Computed values

According to HSE06, on the structure from r2SCAN+rVV10, of the electrons alone, at long wavelengths, chalcopyrite BeSiAs₂ (I4̄2d) has a refractive index in HSE06 of 3.048 and a birefringence in HSE06 of 0.013.